Relaxed structures from a DFT study of Ti on Si's site next to a vacancy of N in Si3N4 (P63/m)

They can include metastable forms and reference structures, such as a clean host or a free molecule. Learned potentials proposed many of the starting structures, and made any amorphous part.

A periodic cell (N95Si71Ti, charge -1), relaxed in HSE06:
167
Lattice="0 -13.173 0 11.4082 -6.5865 0 -3.8027 6.5865 11.6245" pbc="T T T"
N 8.649 -15.372 0.727
Si 5.33 -14.811 0.726
Si 10.029 -14.331 0.728
N 5.197 -13.006 0.727
N 1.378 -11.181 0.724
N 8.959 -11.213 0.729
Si -0.209 -10.489 0.723
Si 7.379 -10.498 0.73
N 0.009 -8.773 0.727
N 4.818 -8.76 0.725
N 7.59 -8.782 0.726
Si 1.598 -8.085 0.727
Si 9.183 -8.11 0.725
Si 6.216 -7.727 0.725
N 1.418 -6.361 0.727
N 9.019 -6.383 0.725
N 5.227 -4.574 0.725
Ti 3.486 -3.441 0.726
N 0.937 -2.16 0.726
Si 2.42 -1.17 0.725
N 10.398 -17.589 2.174
Si 7.832 -15.853 2.183
N 6.282 -15.111 2.195
N 2.362 -13.36 2.177
N 9.99 -13.384 2.183
Si 5.176 -12.041 2.164
Si 9.8 -11.66 2.18
Si 2.208 -11.643 2.174
N 3.804 -10.979 2.176
N 6.575 -11.002 2.181
Si 4.014 -9.263 2.177
N 2.43 -8.55 2.181
N 10.002 -8.568 2.187
N 6.197 -6.785 2.181
Si 1.383 -5.409 2.19
Si 8.987 -5.432 2.18
Si 6.003 -5.044 2.151
N -0.026 -4.398 2.184
N 7.621 -4.392 2.205
Si 0.181 -2.683 2.182
N 2.708 -4.343 2.278
N 3.812 -2.194 3.536
N 8.643 -15.358 3.644
Si 5.416 -14.688 3.615
Si 10.032 -14.329 3.638
N 5.207 -12.966 3.634
N 1.379 -11.191 3.632
N 8.967 -11.211 3.637
Si -0.209 -10.497 3.624
Si 7.383 -10.501 3.632
N 0.004 -8.782 3.635
N 4.817 -8.759 3.633
N 7.592 -8.785 3.64
Si 1.593 -8.102 3.634
Si 9.182 -8.11 3.637
Si 6.218 -7.733 3.628
N 1.4 -6.383 3.641
N 9.018 -6.384 3.635
N 5.179 -4.618 3.64
N 0.997 -2.159 3.631
Si 2.412 -1.154 3.606
Si 3.589 -3.924 3.653
Si 5.181 -12.019 5.082
Si 2.216 -11.658 5.076
N 3.803 -10.977 5.081
N 6.583 -10.998 5.09
Si 4.012 -9.26 5.084
N 2.428 -8.554 5.089
N -1.405 -6.792 5.092
N 6.196 -6.792 5.088
Si 1.385 -5.427 5.087
Si 8.987 -5.431 5.083
Si -1.592 -5.067 5.085
Si 6.014 -5.065 5.084
N -0.001 -4.388 5.086
N 2.788 -4.406 5.118
N 7.608 -4.391 5.097
Si 0.205 -2.67 5.083
Si 7.818 -2.675 5.086
N -1.386 -1.977 5.089
N 6.23 -1.969 5.082
N 2.401 -0.213 5.072
N -1.016 2.174 5.074
N 8.62 -15.342 6.541
N 5.212 -12.968 6.536
N 1.381 -11.209 6.528
N 8.979 -11.21 6.54
Si -0.202 -10.502 6.52
Si 7.394 -10.5 6.54
N 4.82 -8.76 6.537
N 7.603 -8.784 6.543
Si 1.594 -8.102 6.542
Si 9.194 -8.105 6.541
Si -1.38 -7.742 6.546
Si 6.224 -7.74 6.539
N 1.408 -6.378 6.542
N 9.015 -6.38 6.537
N 5.182 -4.616 6.546
N 1.013 -2.17 6.536
N 3.802 -2.196 6.518
Si 5.394 -1.52 6.531
Si 2.421 -1.155 6.53
N 0.003 -8.783 6.554
Si 3.597 -3.914 6.555
Si 5.182 -12.019 7.99
N 3.804 -10.978 7.979
N 6.588 -11.001 7.991
Si 4.015 -9.263 7.992
N 2.428 -8.554 7.993
N -1.402 -6.799 8.002
N 6.199 -6.79 7.992
Si 1.378 -5.431 7.996
Si -1.59 -5.07 7.994
Si 6.017 -5.065 7.998
N -0.001 -4.389 7.989
N 2.78 -4.409 8
N 7.608 -4.387 7.997
Si 0.209 -2.673 7.991
Si 7.812 -2.67 7.994
N -1.376 -1.969 7.991
N 6.22 -1.976 7.986
N 2.396 -0.208 7.983
Si -2.416 1.16 7.991
Si 2.212 1.519 7.991
N -1.012 2.181 7.957
Si 7.395 -10.496 9.443
N 4.84 -8.773 9.434
N 7.609 -8.782 9.445
Si 6.229 -7.742 9.444
N 1.404 -6.379 9.444
N -2.426 -4.605 9.439
N 5.166 -4.623 9.447
N 1.014 -2.173 9.442
N 3.79 -2.198 9.435
Si -2.211 -1.516 9.446
Si 5.38 -1.523 9.438
Si 2.416 -1.148 9.445
N -2.402 0.203 9.438
N 5.215 0.202 9.439
N 1.377 1.967 9.434
Si -0.213 2.663 9.422
N -2.805 4.428 9.446
N 0.01 -8.779 9.537
Si 1.613 -8.1 9.461
Si -1.39 -7.74 9.469
Si 3.582 -3.915 9.454
N -1.094 2.244 10.797
Si 5.184 -12.019 10.894
N 3.818 -10.979 10.871
N 6.595 -11.002 10.895
Si 4.029 -9.266 10.894
N 2.479 -8.525 10.881
N -1.44 -6.773 10.897
N 6.187 -6.797 10.899
Si 1.373 -5.454 10.915
Si -1.595 -5.056 10.898
Si 5.999 -5.073 10.903
N 0 -4.392 10.897
N 2.772 -4.416 10.903
N 7.58 -4.398 10.897
Si 0.211 -2.676 10.898
Si 7.787 -2.683 10.895
N -1.372 -1.964 10.898
N 6.2 -1.981 10.889
N 2.394 -0.2 10.892
Si -2.419 1.177 10.888
Si 2.201 1.542 10.924

A periodic cell (N95Si71Ti, charge +1), relaxed in HSE06:
167
Lattice="0 -13.173 0 11.4082 -6.5865 0 -3.8027 6.5865 11.6245" pbc="T T T"
N 8.625 -15.349 0.723
Si 5.407 -14.79 0.724
Ti 2.611 -14.324 0.725
Si 10.029 -14.323 0.722
N 5.071 -13.06 0.724
N 1.372 -11.191 0.726
N 8.99 -11.197 0.723
Si -0.218 -10.491 0.726
Si 7.395 -10.515 0.724
N -0.001 -8.777 0.726
N 4.827 -8.756 0.729
N 7.607 -8.798 0.726
Si 1.593 -8.109 0.727
Si 9.2 -8.119 0.726
Si 6.235 -7.746 0.731
N 1.427 -6.379 0.726
N 9.023 -6.392 0.727
N 5.206 -4.618 0.729
Si 3.636 -3.928 0.728
N 1.055 -2.218 0.726
N 10.39 -17.58 2.182
Si 7.835 -15.865 2.177
N 6.229 -15.171 2.181
N 10 -13.374 2.171
Si 5.155 -12.039 2.183
Si 9.823 -11.65 2.175
Si 2.202 -11.597 2.198
N 3.806 -10.967 2.174
N 6.581 -11.046 2.162
Si 4.02 -9.25 2.181
N 2.427 -8.562 2.18
N 10.044 -8.558 2.178
N 6.203 -6.797 2.183
Si 1.39 -5.43 2.174
Si 8.999 -5.445 2.181
Si 6.033 -5.077 2.193
N 0.012 -4.393 2.182
N 2.804 -4.394 2.168
N 7.618 -4.401 2.179
Si 0.216 -2.679 2.188
N 2.406 -13.319 2.266
N 3.792 -2.186 3.541
N 8.619 -15.344 3.627
Si 5.395 -14.692 3.631
Si 10.023 -14.32 3.623
N 5.203 -12.975 3.635
N 8.982 -11.202 3.623
Si -0.222 -10.483 3.64
Si 7.389 -10.516 3.621
N -0.005 -8.77 3.634
N 4.823 -8.762 3.635
N 7.604 -8.797 3.618
Si 1.593 -8.105 3.632
Si 9.198 -8.116 3.633
Si 6.23 -7.748 3.636
N 1.43 -6.374 3.626
N 9.019 -6.389 3.636
N 5.183 -4.614 3.633
Si 3.601 -3.914 3.633
N 1.016 -2.171 3.644
N 1.368 -11.173 3.65
Si 2.404 -1.143 3.674
Si 5.18 -12.019 5.089
Si 2.207 -11.646 5.096
N 3.8 -10.978 5.084
N 6.584 -11.004 5.078
Si 4.011 -9.261 5.086
N 2.425 -8.557 5.086
N -1.412 -6.787 5.072
N 6.199 -6.795 5.085
Si 1.384 -5.427 5.08
Si 8.987 -5.435 5.088
Si -1.593 -5.062 5.078
Si 6.015 -5.071 5.09
N 0.001 -4.391 5.084
N 2.786 -4.399 5.08
N 7.605 -4.394 5.081
Si 0.205 -2.676 5.096
Si 7.811 -2.68 5.078
N -1.379 -1.974 5.089
N 6.218 -1.979 5.079
N 2.388 -0.202 5.116
N -1.025 2.183 5.091
N 8.616 -15.346 6.527
N 5.211 -12.97 6.538
N 1.37 -11.202 6.548
N 8.977 -11.198 6.528
Si -0.213 -10.495 6.543
Si 7.391 -10.496 6.531
N 4.816 -8.76 6.54
N 7.602 -8.781 6.536
Si 1.589 -8.104 6.536
Si 9.195 -8.107 6.542
Si -1.389 -7.74 6.516
Si 6.222 -7.742 6.54
N 1.413 -6.378 6.532
N 9.021 -6.379 6.544
N 5.176 -4.617 6.538
Si 3.593 -3.913 6.541
N 1.016 -2.179 6.548
N 3.798 -2.196 6.522
Si 5.39 -1.521 6.537
N -0.004 -8.777 6.557
Si 2.415 -1.157 6.558
Si 5.184 -12.022 7.992
N 3.802 -10.98 7.994
N 6.58 -10.993 7.986
Si 4.01 -9.264 7.99
N 2.417 -8.564 7.993
N -1.415 -6.787 7.96
N 6.194 -6.789 7.99
Si 1.378 -5.431 7.984
Si -1.597 -5.058 7.979
Si 6.014 -5.065 7.991
N -0.003 -4.393 7.996
N 2.783 -4.416 7.993
N 7.606 -4.391 7.991
Si 0.207 -2.675 7.999
Si 7.81 -2.676 7.98
N -1.377 -1.97 7.995
N 6.224 -1.977 7.987
N 2.397 -0.208 8.006
Si -2.419 1.158 7.995
Si 2.213 1.517 7.994
N -1.019 2.19 8.002
Si 7.383 -10.483 9.436
N 4.817 -8.757 9.443
N 7.601 -8.77 9.445
Si 1.593 -8.105 9.441
Si -1.399 -7.728 9.401
Si 6.221 -7.733 9.442
N 1.401 -6.388 9.437
N -2.435 -4.585 9.426
N 5.18 -4.617 9.446
N 1.021 -2.178 9.449
Si -2.21 -1.518 9.446
Si 5.395 -1.53 9.444
N 5.216 0.197 9.443
N 1.38 1.973 9.45
Si -0.202 2.674 9.448
N -2.788 4.416 9.432
N -0.01 -8.771 9.536
Si 3.587 -3.931 9.451
N 3.801 -2.212 9.455
Si 2.426 -1.163 9.452
N -2.372 0.212 9.452
N -1.397 -6.732 10.809
Si 5.197 -12.031 10.897
N 3.815 -10.988 10.897
N 6.587 -10.994 10.894
Si 4.033 -9.279 10.894
N 2.426 -8.585 10.892
N 6.197 -6.788 10.896
Si 1.352 -5.452 10.89
Si 6.02 -5.064 10.896
Si -1.601 -5.01 10.878
N 2.778 -4.46 10.91
N 0.003 -4.381 10.905
N 7.618 -4.393 10.892
Si 0.217 -2.664 10.902
Si 7.821 -2.679 10.888
N -1.375 -1.976 10.9
N 6.241 -1.972 10.899
N 2.401 -0.21 10.903
Si -2.413 1.156 10.903
Si 2.231 1.51 10.889
N -0.999 2.193 10.912

A periodic cell (N95Si71Ti, charge +2, net moment 1 μB), relaxed in HSE06:
167
Lattice="0 -13.173 0 11.4082 -6.5865 0 -3.8027 6.5865 11.6245" pbc="T T T"
N 8.636 -15.343 0.725
Si 5.59 -14.611 0.726
Ti 2.626 -14.329 0.725
Si 10.038 -14.317 0.725
N 5.148 -12.964 0.726
N 1.377 -11.177 0.727
N 8.971 -11.205 0.725
Si -0.215 -10.488 0.727
Si 7.391 -10.497 0.725
N 0.001 -8.774 0.729
N 7.615 -8.786 0.724
N 4.824 -8.734 0.73
Si 1.595 -8.123 0.728
Si 9.207 -8.111 0.725
Si 6.244 -7.743 0.729
N 1.43 -6.38 0.727
N 9.024 -6.387 0.726
N 5.205 -4.672 0.728
Si 3.556 -4.535 0.727
N 1.074 -2.243 0.725
N 10.391 -17.576 2.182
Si 7.864 -15.865 2.185
N 6.266 -15.136 2.183
N 10.011 -13.371 2.177
Si 5.165 -11.987 2.206
Si 2.204 -11.588 2.196
Si 9.798 -11.65 2.181
N 6.584 -11.007 2.175
N 3.802 -10.947 2.177
Si 4.022 -9.233 2.185
N 10.049 -8.55 2.175
N 2.429 -8.548 2.185
N 6.211 -6.798 2.187
Si 1.302 -5.473 2.206
Si 9.01 -5.445 2.18
Si 6.065 -5.088 2.217
N 2.785 -4.505 2.198
N -0.014 -4.39 2.184
N 7.626 -4.395 2.17
Si 0.216 -2.676 2.181
N 2.414 -13.314 2.251
N 3.791 -2.195 3.479
N 8.631 -15.345 3.634
Si 5.394 -14.681 3.625
Si 10.033 -14.318 3.634
N 5.201 -12.965 3.632
N 1.369 -11.175 3.648
N 8.975 -11.205 3.633
Si -0.222 -10.49 3.643
Si 7.393 -10.5 3.636
N -0.006 -8.779 3.639
N 4.824 -8.753 3.64
N 7.613 -8.787 3.626
Si 1.587 -8.121 3.645
Si 9.205 -8.109 3.633
Si 6.235 -7.748 3.645
N 1.386 -6.397 3.648
N 9.022 -6.383 3.633
N 5.194 -4.609 3.629
Si 3.611 -3.922 3.632
N 1.026 -2.185 3.635
Si 2.403 -1.143 3.659
Si 5.182 -12.014 5.095
Si 2.21 -11.647 5.092
N 3.801 -10.977 5.085
N 6.582 -10.996 5.084
Si 4.013 -9.26 5.091
N 2.424 -8.562 5.095
N -1.408 -6.788 5.082
N 6.201 -6.791 5.089
Si 1.378 -5.431 5.091
Si 8.988 -5.433 5.086
Si -1.593 -5.064 5.086
Si 6.02 -5.07 5.098
N 0.001 -4.391 5.085
N 2.789 -4.407 5.07
N 7.606 -4.39 5.078
Si 0.208 -2.676 5.093
Si 7.812 -2.675 5.081
N -1.372 -1.971 5.085
N 6.215 -1.976 5.07
N 2.395 -0.206 5.102
N -1.024 2.182 5.094
N 8.616 -15.345 6.53
N 5.211 -12.969 6.539
N 1.371 -11.204 6.544
N 8.978 -11.201 6.535
Si -0.212 -10.498 6.545
Si 7.393 -10.496 6.537
N 4.814 -8.755 6.544
N 7.604 -8.78 6.538
Si 1.589 -8.106 6.545
Si 9.197 -8.107 6.537
Si -1.389 -7.741 6.526
Si 6.224 -7.741 6.542
N 1.417 -6.38 6.54
N 9.021 -6.379 6.538
N 5.176 -4.614 6.538
Si 3.592 -3.913 6.535
N 1.02 -2.18 6.543
N 3.8 -2.196 6.504
Si 5.392 -1.519 6.534
Si 2.418 -1.157 6.548
N -0.004 -8.781 6.575
Si 5.186 -12.019 7.991
N 3.803 -10.977 7.998
N 6.582 -10.995 7.988
Si 4.012 -9.261 7.992
N 2.412 -8.564 8.008
N -1.408 -6.792 7.974
N 6.196 -6.787 7.991
Si 1.379 -5.427 7.985
Si -1.594 -5.06 7.984
Si 6.013 -5.065 7.991
N -0.001 -4.392 7.998
N 2.781 -4.408 7.987
N 7.606 -4.39 7.99
Si 0.211 -2.675 7.994
Si 7.811 -2.676 7.982
N -1.373 -1.971 7.99
N 6.228 -1.973 7.985
N 2.4 -0.206 7.996
Si -2.426 1.155 7.985
Si 2.218 1.517 7.984
N -1.016 2.183 8.01
Si 7.384 -10.489 9.436
N 4.829 -8.758 9.441
N 7.601 -8.779 9.448
Si -1.4 -7.729 9.416
Si 6.232 -7.732 9.439
N 1.4 -6.378 9.446
N -2.433 -4.587 9.43
N 5.172 -4.618 9.442
Si 3.591 -3.914 9.439
N 1.023 -2.169 9.444
N 3.81 -2.201 9.442
Si -2.215 -1.535 9.436
Si 5.401 -1.522 9.441
Si 2.432 -1.162 9.44
N -2.418 0.19 9.43
N 5.218 0.203 9.445
Si -0.193 2.664 9.447
N -2.78 4.404 9.439
Si 1.591 -8.095 9.452
N 1.39 1.977 9.451
N -0.013 -8.781 9.6
N -1.388 -6.727 10.825
Si 5.208 -12.032 10.898
N 3.824 -10.981 10.906
N 6.589 -10.99 10.898
Si 4.062 -9.278 10.89
N 2.464 -8.55 10.894
N 6.208 -6.784 10.898
Si 1.362 -5.401 10.872
Si 5.995 -5.063 10.895
Si -1.599 -5.001 10.882
N 0 -4.361 10.904
N 2.781 -4.42 10.899
N 7.591 -4.39 10.892
Si 7.82 -2.676 10.894
Si 0.219 -2.646 10.899
N -1.373 -1.961 10.897
N 6.246 -1.964 10.899
N 2.409 -0.212 10.895
Si -2.501 1.114 10.872
Si 2.263 1.499 10.863
N -1.018 2.082 10.881

A periodic cell (N95Si71Ti, charge +3), relaxed in HSE06:
167
Lattice="0 -13.173 0 11.4082 -6.5865 0 -3.8027 6.5865 11.6245" pbc="T T T"
N 8.611 -15.315 0.728
Si 5.999 -14.41 0.728
Si 10.038 -14.313 0.729
Si 1.867 -13.96 0.725
N 5.248 -12.935 0.728
N 1.37 -11.215 0.725
N 8.935 -11.231 0.728
Si -0.217 -10.485 0.726
Si 7.377 -10.485 0.727
N 0.009 -8.765 0.729
N 7.603 -8.78 0.723
N 4.807 -8.707 0.726
Si 1.605 -8.13 0.727
Si 9.19 -8.114 0.723
Si 6.245 -7.731 0.724
N 9.039 -6.39 0.724
N 1.546 -6.347 0.727
Ti 3.476 -5.188 0.726
N 5.252 -4.703 0.725
N 0.957 -2.164 0.725
N 10.4 -17.575 2.176
Si 7.898 -15.887 2.213
N 6.31 -15.114 2.196
N 10.024 -13.377 2.183
N 2.329 -13.331 2.19
Si 5.182 -11.974 2.215
Si 9.761 -11.663 2.184
Si 2.215 -11.569 2.206
N 3.809 -10.952 2.164
N 6.578 -10.979 2.186
Si 4.028 -9.231 2.188
N 10.017 -8.56 2.181
N 2.432 -8.547 2.187
N 6.199 -6.797 2.189
Si 9.024 -5.453 2.18
Si 6.081 -5.075 2.208
N -0.056 -4.395 2.162
N 7.652 -4.399 2.182
Si 0.163 -2.696 2.211
Si 1.268 -5.451 2.26
N 2.726 -4.512 2.263
N 3.799 -2.197 3.49
N 8.656 -15.35 3.649
Si 5.385 -14.68 3.628
N 5.19 -12.962 3.624
N 1.378 -11.172 3.643
N 8.962 -11.215 3.64
Si -0.219 -10.494 3.645
Si 7.389 -10.49 3.649
N 0.001 -8.789 3.635
N 4.821 -8.754 3.639
N 7.604 -8.781 3.638
Si 9.191 -8.107 3.643
Si 6.229 -7.743 3.65
N 9.028 -6.384 3.631
N 5.204 -4.596 3.622
Si 3.607 -3.921 3.628
N 1.015 -2.195 3.621
Si 2.407 -1.173 3.626
Si 10.05 -14.32 3.653
Si 1.585 -8.128 3.658
N 1.346 -6.413 3.669
Si 5.181 -12.016 5.097
Si 2.214 -11.654 5.09
N 3.802 -10.979 5.077
N 6.579 -10.997 5.089
Si 4.015 -9.262 5.094
N 2.428 -8.561 5.099
N -1.403 -6.791 5.099
N 6.198 -6.786 5.088
Si 1.382 -5.431 5.106
Si 8.989 -5.43 5.084
Si -1.593 -5.068 5.092
Si 6.02 -5.063 5.095
N 0.001 -4.392 5.079
N 2.795 -4.413 5.08
N 7.609 -4.386 5.082
Si 0.206 -2.678 5.094
Si 7.818 -2.672 5.092
N -1.375 -1.977 5.083
N 6.224 -1.968 5.065
N 2.394 -0.214 5.061
N -1.018 2.176 5.088
N 8.621 -15.342 6.541
N 5.207 -12.972 6.537
N 1.378 -11.206 6.535
N 8.979 -11.208 6.54
Si -0.207 -10.502 6.539
Si 7.394 -10.498 6.54
N 4.819 -8.757 6.54
N 7.605 -8.782 6.541
Si 9.196 -8.107 6.534
Si -1.38 -7.742 6.549
Si 6.225 -7.739 6.539
N 1.413 -6.383 6.55
N 9.018 -6.381 6.528
N 5.181 -4.609 6.54
Si 3.595 -3.913 6.536
N 1.022 -2.177 6.534
N 3.802 -2.196 6.502
Si 5.393 -1.521 6.529
Si 2.422 -1.156 6.526
N 0.001 -8.783 6.572
Si 1.592 -8.107 6.552
Si 5.184 -12.019 7.986
N 3.806 -10.975 7.994
N 6.586 -11.002 7.99
Si 4.016 -9.26 7.986
N 2.421 -8.557 8.015
N -1.406 -6.8 8.014
N 6.197 -6.787 7.989
Si 1.38 -5.427 7.987
Si -1.59 -5.067 7.984
Si 6.013 -5.066 7.988
N 0 -4.392 7.998
N 2.779 -4.407 7.988
N 7.607 -4.39 8
Si 0.212 -2.675 7.983
Si 7.81 -2.677 7.981
N -1.371 -1.972 7.984
N 6.228 -1.976 7.982
N 2.398 -0.203 7.978
Si -2.421 1.156 7.97
Si 2.218 1.521 7.981
N -1.008 2.176 7.995
Si 7.385 -10.494 9.431
N 4.853 -8.765 9.431
Si -1.396 -7.759 9.45
Si 6.247 -7.733 9.43
N -2.425 -4.585 9.432
N 5.16 -4.625 9.44
Si 3.588 -3.903 9.429
N 1.02 -2.168 9.437
N 3.802 -2.194 9.428
Si -2.218 -1.541 9.423
Si 5.388 -1.52 9.426
Si 2.427 -1.157 9.421
N -2.457 0.175 9.409
N 5.223 0.202 9.44
Si -0.196 2.665 9.448
N 7.606 -8.789 9.452
Si 1.583 -8.094 9.452
N 1.389 -6.375 9.456
N 1.4 1.987 9.452
N -2.79 4.394 9.452
N -0.003 -8.784 9.587
Si -2.535 1.136 10.817
N -1.077 2.075 10.812
Si 5.221 -12.04 10.892
N 3.848 -10.987 10.894
N 6.597 -10.99 10.9
Si 4.096 -9.301 10.866
N 2.506 -8.529 10.884
N 6.22 -6.79 10.901
N -1.474 -6.744 10.886
Si 1.38 -5.387 10.866
Si 5.958 -5.076 10.896
Si -1.587 -4.982 10.868
N 0.006 -4.365 10.912
N 2.776 -4.392 10.892
N 7.55 -4.395 10.917
Si 7.768 -2.695 10.863
Si 0.225 -2.644 10.889
N -1.37 -1.96 10.893
N 6.214 -1.973 10.889
N 2.397 -0.211 10.882
Si 2.279 1.51 10.866

A periodic cell (N95Si71Ti, charge +2, net moment 1 μB), relaxed in HSE06:
167
Lattice="0 -13.173 0 11.4082 -6.5865 0 -3.8027 6.5865 11.6245" pbc="T T T"
N 8.618 -15.324 0.726
Si 5.992 -14.418 0.727
Si 10.041 -14.315 0.727
Si 1.871 -13.968 0.725
N 5.244 -12.938 0.728
N 1.373 -11.221 0.724
N 8.925 -11.234 0.728
Si -0.208 -10.478 0.722
Si 7.372 -10.479 0.729
N 0.017 -8.761 0.727
N 7.6 -8.776 0.724
N 4.823 -8.729 0.725
Si 1.61 -8.086 0.726
Si 9.189 -8.115 0.723
Si 6.238 -7.719 0.723
N 9.047 -6.391 0.722
N 1.485 -6.325 0.726
Ti 3.475 -5.054 0.724
N 5.325 -4.632 0.724
N 0.951 -2.164 0.725
N 10.409 -17.58 2.169
Si 7.903 -15.891 2.213
N 6.319 -15.104 2.2
N 10.005 -13.381 2.183
N 2.334 -13.335 2.188
Si 5.18 -11.974 2.215
Si 9.756 -11.666 2.183
Si 2.218 -11.572 2.204
N 6.577 -10.98 2.188
N 3.808 -10.95 2.165
Si 4.025 -9.223 2.182
N 10.016 -8.562 2.18
N 2.429 -8.542 2.185
N 6.22 -6.793 2.191
Si 9.028 -5.454 2.179
Si 6.081 -5.065 2.191
N -0.071 -4.398 2.172
N 7.667 -4.4 2.201
Si 0.163 -2.706 2.213
Si 1.271 -5.448 2.268
N 2.671 -4.494 2.342
N 3.802 -2.197 3.508
Si 5.385 -14.684 3.63
N 5.191 -12.963 3.625
N 1.38 -11.176 3.641
N 8.956 -11.219 3.643
Si -0.217 -10.498 3.637
Si 7.387 -10.49 3.65
N -0.002 -8.796 3.632
N 4.823 -8.752 3.636
N 7.604 -8.783 3.642
Si 9.191 -8.11 3.641
Si 6.231 -7.738 3.643
N 9.035 -6.388 3.63
N 5.205 -4.592 3.622
Si 3.592 -3.93 3.638
N 1.006 -2.183 3.625
Si 2.409 -1.178 3.627
N 8.658 -15.351 3.652
Si 10.051 -14.32 3.651
Si 1.581 -8.126 3.655
N 1.309 -6.425 3.683
Si 5.181 -12.017 5.095
Si 2.217 -11.655 5.089
N 3.804 -10.979 5.073
N 6.578 -10.998 5.091
Si 4.015 -9.261 5.088
N 2.429 -8.562 5.097
N -1.408 -6.791 5.099
N 6.199 -6.785 5.087
Si 1.381 -5.434 5.106
Si 8.988 -5.433 5.08
Si -1.593 -5.068 5.09
Si 6.017 -5.061 5.089
N 0 -4.391 5.085
N 2.795 -4.419 5.105
N 7.61 -4.388 5.086
Si 0.205 -2.678 5.095
Si 7.82 -2.675 5.092
N -1.378 -1.981 5.085
N 6.228 -1.966 5.067
N 2.397 -0.214 5.063
N -1.016 2.171 5.078
N 8.622 -15.342 6.541
N 5.207 -12.974 6.535
N 1.382 -11.205 6.532
N 8.978 -11.209 6.54
Si -0.205 -10.506 6.527
Si 7.393 -10.499 6.541
N 4.819 -8.758 6.536
N 7.602 -8.784 6.542
Si 1.592 -8.108 6.549
Si 9.194 -8.109 6.534
Si -1.379 -7.744 6.547
Si 6.224 -7.738 6.537
N 9.015 -6.385 6.523
N 5.184 -4.608 6.541
Si 3.596 -3.917 6.545
N 1.02 -2.173 6.536
N 3.802 -2.198 6.508
Si 5.392 -1.524 6.529
Si 2.423 -1.155 6.529
N 0.002 -8.785 6.562
N 1.408 -6.385 6.555
Si 5.183 -12.022 7.985
N 3.806 -10.976 7.985
N 6.586 -11.006 7.988
Si 4.018 -9.262 7.983
N 2.424 -8.556 8.011
N -1.405 -6.8 8.011
N 6.192 -6.788 7.986
Si 1.38 -5.428 7.99
Si -1.589 -5.068 7.983
Si 6.015 -5.066 7.989
N 0 -4.391 7.999
N 2.777 -4.408 7.995
N 7.608 -4.39 7.998
Si 0.212 -2.673 7.986
Si 7.81 -2.678 7.981
N -1.373 -1.975 7.984
N 6.227 -1.979 7.981
N 2.4 -0.202 7.979
Si -2.421 1.152 7.968
Si 2.215 1.523 7.986
N -1.007 2.169 7.968
Si 7.386 -10.498 9.431
N 4.854 -8.767 9.425
N 7.602 -8.796 9.449
Si 1.583 -8.097 9.448
Si -1.393 -7.763 9.447
Si 6.247 -7.734 9.429
N -2.424 -4.59 9.43
N 5.156 -4.629 9.439
Si 3.586 -3.904 9.434
N 1.021 -2.165 9.438
N 3.802 -2.196 9.427
Si -2.223 -1.539 9.424
Si 5.389 -1.524 9.427
Si 2.429 -1.152 9.427
N -2.493 0.162 9.394
N 5.231 0.198 9.436
N 1.401 1.992 9.45
Si -0.211 2.657 9.435
N -2.798 4.406 9.449
N 1.389 -6.376 9.458
N -0.001 -8.784 9.566
N -1.132 2.093 10.732
Si -2.532 1.138 10.808
Si 5.225 -12.041 10.889
N 3.863 -10.987 10.871
N 6.606 -10.995 10.9
Si 4.1 -9.305 10.864
N 2.516 -8.519 10.878
N 6.202 -6.794 10.898
N -1.469 -6.748 10.886
Si 1.378 -5.387 10.867
Si 5.953 -5.079 10.897
Si -1.585 -4.985 10.868
N 0.005 -4.363 10.908
N 2.775 -4.393 10.894
N 7.535 -4.398 10.908
Si 7.769 -2.706 10.861
Si 0.222 -2.636 10.893
N -1.374 -1.956 10.893
N 6.213 -1.975 10.889
N 2.418 -0.207 10.879
Si 2.278 1.52 10.882
